Calculated properties

We ran PBEsol ΔSCF on r2SCAN+rVV10 geometries on a surface Hf atom (bonded to 6 O, and to S of the adsorbate; 1.1 Å below the adsorbate-free surface's top heavy atom) beside intact adsorbed BuSH on clean monoclinic HfO$_2$(-111) slab (adsorbed at a surface density of 0.76 × 10¹⁴ per cm²) (remark: its lab check passed, but had no case like this; less sure for a transition metal in a compound) and found that its Hf 4f7/2 BE shift from the substrate signal is 0.13 eV.
We ran optB88-vdW//rev-vdW-DF2 on the reaction Pt(CH3)3Cp(g) + CH3CH2I(g) + 2 H2(g) → Pt(s) + CpH(g) + C2H4(g) + 3 CH4(g) + HI(g) (remark: this method missed its lab check, putting depositions too far uphill) and found that its reaction energy from total electronic energies is -2.22 eV, its Gibbs free energy of reaction at 200 °C and 1 bar partial pressure of each gas is -3.43 eV, its Gibbs free energy of reaction at 300 °C and 1 bar partial pressure of each gas is -3.69 eV and its Gibbs free energy of reaction at 400 °C and 1 bar partial pressure of each gas is -3.93 eV.
We ran r²SCAN on interstitial H in amorphous Sn-Zn oxide (Sn:Zn = 1:1) (charge -1, with H bonded to Zn at 1.62 Å, Zn at 1.77 Å, and 2.43 Å from the nearest O) (remark: a learned potential made the glass; this method's wavenumbers just missed their lab check) and found that its harmonic ν$_{max}$ of H is 1568 cm-1 and its net atomic charge of H from Bader analysis is -0.43 e.
We ran r2SCAN+rVV10//rev-vdW-DF2 on the elementary step Al(C$_2$H$_5$)$_3$* → Al(C$_2$H$_5$)$_2$* + C$_2$H$_5$* on NiAl(110) (Al/Ni termination) precovered with 1.2 N,N'-diisopropylacetamidinate per nm² (1.64 nm² cell, iPr-amd: N,N'-diisopropylacetamidinate) (remark: the same calculation in rev-vdW-DF2 missed its lab check on clean surfaces' barriers; an earlier saddle may be higher) and found that its E$_a$,app (from the gas-phase reactant) is -0.69 eV.
We ran harmonic transition-state theory on RPBE//rev-vdW-DF2 on the surface step RuCl2(CO)3* + O* → RuCl2(CO)2* + CO2* on an Ru(0001) slab carrying 10.1 preadsorbed O atoms per nm² (1.59 nm² cell) (remark: the barrier may be too high, as the path starts above the reactants' lowest state; the barrier may be too low, as DFT didn't follow the whole path; a lower path may have been missed; DFT didn't follow the whole path; may be too fast, as any rise to the separated fragments isn't counted) and found that its log10 of the forward rate coefficient in s⁻¹ per surface site at 200 °C, for unit coverages of the reactants is -8.7, its log10 of the forward rate coefficient in s⁻¹ per surface site at 300 °C, for unit coverages of the reactants is -4.9 and its log10 of the forward rate coefficient in s⁻¹ per surface site at 400 °C, for unit coverages of the reactants is -2.1.
We ran r2SCAN+rVV10 on the band of the Al-Cl stretch of Cl bonded to Al and Mo (mixed with the antisymmetric Mo-Cl stretch of Cl bonded to Al and Mo; Al-Mo stretch of Mo bonded to four Al and four Cl; 3 modes per cell) at the reacting site before the step MoCl4* → MoCl3* + Cl* (earlier: MoCl5 dissociates at its bond to Cl) on clean (111) surface of aluminum (cell covering 1.1 square nanometres) (remark: such values missed their lab check in r2SCAN+rVV10) and found that its intensity-weighted mean harmonic frequency is 324 cm-1.
We ran PBEsol on HSE06 geometries on Mn on the Si site (Mn$_{Si}$) in zinc-blende silicon carbide (3C polytype, charge -2, spin 5/2, about Td symmetry, nucleus: Si with 4 C at 1.82 to 1.90 Å, 3.08 Å from the atom with the most spin, mean of 12 alike) (remark: the isotropic part lacks core polarization) and found that its isotropic ²⁹Si hyperfine parameter A$_{iso}$ is -4.88 MHz and its silicon-29 dipolar hyperfine coupling constant (A∥ − A$_{iso}$)/2 is -0.34 MHz.
When Si on Ga's site next to a vacancy of Ga in wurtzite GaN (space group P63mc) (charge -2, C1 symmetry, local vibrational mode: the 3rd highest of 6 found about its light atoms, mainly a stretch of N-Si) is calculated with HSE06 at r2SCAN's lattice (remark: the defect has a further local mode, which wasn't calculated; may lie within the host's longitudinal optical band), the mode frequency (harmonic) is 762 cm-1.
We ran rev-vdW-DF2 on CH$_3$N(CH)CH$_2$CH$_2$N(CH$_3$)CH$_3$* → CH$_3$N(CH$_3$)CH$_2$CH$_2$NCH$_3$* + CH* on Al-terminated Ni$_2$Al$_3$(10-11) and found that its C-N bond length in the transition state (breaking bond) is 1.97 angstrom, its ν‡ (magnitude of the imaginary frequency, fixed slab) is 473 cm-1, its net charge on the adsorbate at the saddle point (Bader partitioning) is -2.19 e and its zero-point energy correction to the forward activation energy is -0.09 eV.
We ran rev-vdW-DF2//r2SCAN+rVV10 on the reaction 1/2 N2(g) → N(surface) on clean p(2×2)-reconstructed Ge(100) surface with asymmetric (buckled) dimers after uptake of 6.3 N atoms/nm² (simulation cell with a 1.28 nm² cross-section parallel to the surface) (remark: r2SCAN+rVV10 missed its lab check on metals; a rebuilt layer, which a real surface needn't reach) and found that its average reaction energy from zero to this coverage is 0.20 eV and its mean differential reaction energy over the coverage step from 3.1 per nm² to this coverage is 0.26 eV.
When an In atom (bonded to 5 O; to 6 O without the defect; 2.54 Å from the defect) at an O vacancy with one H 4.0 Å away (charge -1; as H on metal; the missing O was bonded to 2 In and 1 Ga; the metals nearest to the vacant site are Zn at 1.7 Å, In at 2.0 Å, In at 2.5 Å, Zn at 3.0 Å and Ga at 3.5 Å) in amorphous InGaZnO$_4$ cooled from the melt at 270 K/ps is calculated with r²SCAN (remark: such values missed their lab check, which had only other elements; a learned potential made the glass; it may ionize in a larger cell; metals trap two of the electrons, and in HSE06 such forms are almost never as stable as charge +1), the ¹¹⁵In NQCC (C_Q) is 208 MHz and the η (EFG) is 0.02.
When a 3H-decorated Si vacancy near the Si$_3$N$_4$/Si(001) interface (located in Si, interface 1 at a distance of 3.8 Å) is calculated with r²SCAN (remark: one site in one model; the defect moves or rebonds away from this site; includes a wider rearrangement of the stack; not checked against measurements), the binding energy (positive if bound) relative to 3 separate atoms of interstitial H 8.5 Å into the Si (Fermi level at the CBM of Si) is 5.96 eV.
We ran r²SCAN on a freestanding [110]-oriented nanowire, 1.09 nm in diameter, of Ru$_2$Al$_3$ (space group I4/mmm) (wire stoichiometry Al$_{18}$Ru$_{12}$, 30 atoms in the 1D unit cell) (remark: magnetic here, unlike the bulk, perhaps spuriously) and found that its average bond length change upon relaxation from the ideal cut is -1.1 % and its greatest width of the nanowire between atomic centres is 10.3 angstrom.
When a Zn atom (bonded to 4 O at 1.91 to 2.06 Å) in a-Ga-Zn-O (cation ratio Ga:Zn = 1:5) (melt-quench model no. 5, without defects) is calculated with HSE06 on r2SCAN geometries (remark: such values missed their lab check; a learned potential made the glass), the electric quadrupole interaction constant C_Q(⁶⁷Zn) is -22.8 MHz.
When amorphous W60Si15C25 (melt-quenched, atoms at rest) is calculated with r2SCAN + Kubo-Greenwood on PBEsol geometries (remark: this method missed its lab check on glasses; a learned potential made the glass), the zero-temperature resistivity is 166 micro-ohm cm.
When hexafluorobutadiene adsorbed on Si0.5Ge0.5(100)-(2×1), with one Cl on each dimer atom (molecularly adsorbed at 0.82 per nm²) is calculated with RPBE-D3//r2SCAN+rVV10 (remark: not checked against measurements; one random arrangement of the alloy), the ΔE$_{ads}$ (negative means binding) is -0.21 eV.
We ran r2SCAN+rVV10 on the band of the symmetric C-H stretch of CH3 bonded to Si (one mode per cell) at the reacting site after the step SiHMe3 → SiMe3* + H* on bare Mo(110) (1.1 nm² cell) (remark: not checked against measurements; the product may have lower forms) and found that its infrared intensity per cell for polarization perpendicular to the surface is 9.7 km/mol.
We ran RPBE//rev-vdW-DF2 on the reaction C2H2* → 2 CH* on Al-terminated θ-CuAl2(001) precovered with 5.5 N per nm² (1.46 nm² of surface per periodic cell) (remark: the barrier may be too high, as the path starts above the reactants' lowest state; the surface itself rearranges; the layer rearranges into a higher form than its reference, and a lower one may exist; any barrier to entering the layer is left out) and found that its E$_a$,app (from the gas-phase reactant) is -0.25 eV.
When thermal ALD of HfSi films on a (210)-oriented, Si-terminated HfSi substrate (b < c < a) by successive exposures to HfF$_4$ and SiH$_4$ (doses: 10 Pa for 2 s then 100 Pa for 10 s, with 5 s purges) is calculated with a mean-field microkinetic model on r2SCAN+rVV10//rev-vdW-DF2 (worse than guessing on published processes) (remark: this model missed its lab check; some by-products' volatility is assumed; no growth of HfSi; that may be false, as this functional puts deposition too far uphill), the net Hf deposition per ALD cycle at 400 °C is 0.00 atoms/nm² and the net Si deposition per ALD cycle at 400 °C is 0.00 atoms/nm².
We ran PBEsol ΔSCF on r2SCAN+rVV10 geometries on a surface Sn atom (bonded to 6 O, and to Zn of the adsorbate; 2.1 Å below the adsorbate-free surface's top heavy atom) beside the adsorbed product of the step O-H* + O-ZnEt* → (O)2Zn* + C2H6 (earlier: ZnEt2 binds at O-H and loses Et as C2H6) on hydroxylated rutile SnO2(110), with 4.7 terminal OH and 4.7 bridging OH per nm² (coverage 0.78 per nm²) (remark: its lab check passed, but had no case like this; its calibration, in a metal, may not carry over; the product may have lower forms) and found that its E$_B$(Sn 3d5/2) (adsorbate-free surface E$_{vac}$ = 0, calibrated to one experimental line) is 491.63 eV.
When an O atom (bonded to 3 In and 1 Zn; 2.64 Å from the defect) at an O vacancy (charge 0; the missing O was bonded to 2 In and 2 Zn; nearest metals Zn at 1.4 Å, Zn at 1.5 Å, In at 2.4 Å, In at 2.6 Å and Zn at 3.6 Å) in amorphous mixed oxide of indium, gallium and zinc in the atomic proportions 3:1:1 is calculated with HSE06 on r2SCAN geometries (remark: such values missed their lab check; a learned potential made the glass), the ¹⁷O quadrupole coupling constant (C_Q) is 2.74 MHz.
We ran HSE06 on a C–Mg defect pair (C$_{N}$–Mg$_{Si}$) in β-silicon nitride (charge 0, spin 1/2, on the N site with 3 Si at a mean 1.73 Å, about C1 symmetry, nucleus: Si with 3 N at 1.71 to 1.73 Å and 1 C at 1.91 Å, 1.91 Å from the atom with the most spin, the higher in isotropic coupling's size of 2 such) (remark: the isotropic part lacks core polarization) and found that its smallest-magnitude principal value of the ²⁹Si hyperfine tensor is 26.4 MHz, its ²⁹Si A-tensor principal component of second-largest magnitude is 30.7 MHz and its largest-magnitude principal value of the ²⁹Si hyperfine tensor is 33.8 MHz.
We ran PBEsol on HSE06 geometries on a B–H defect pair (B$_{In}$–H$_{i}$) in zinc-blende indium phosphide (charge 0, spin 1/2, about C3v symmetry, nucleus: In with 4 P at 2.54 to 2.55 Å, 2.54 Å from the atom with the most spin, mean of 3 alike) (remark: this charge is never the stable one; the isotropic part lacks core polarization) and found that its indium-115 isotropic HFC constant is -55.3 MHz and its b(¹¹⁵In) (A∥ = a + 2b) is -0.93 MHz.
When Rh on Ti's site in rutile TiO2 (space group P42/mnm) (charge +2, spin 3/2, about C2 symmetry) is calculated with r2SCAN on HSE06 geometries (remark: the ground state is unsure), the total spin-up minus spin-down population of the O atoms is 1.77 electrons, the total spin-up minus spin-down population of the Rh atoms is 1.28 electrons and the total spin-up minus spin-down population of the Ti atoms is -0.06 electrons.